Formula; Space group; Theory; Remark; Result
antimony arsenide; C2/c, No. 15; PET-OMAD-S (machine-learned potential); doubtful: it includes the strain energy of another functional's geometry; formation enthalpy 0.03 eV/atom
CoNi2Ga; P4/mmm; v2-sregTM; -; computed bandgap 0.00 eV